Within r2SCAN+rVV10, the reaction PH3(g) + Cl* → PH2* + HCl(g) (exchange with a surface group; the two bonds swap partners) at a surface Ge atom on Cl-covered Ge(110) (1.36 nm² cell) (remark: includes the strain of a crowded layer) is found to have a d_P-Ge (new bond, final state) of 2.34 Å.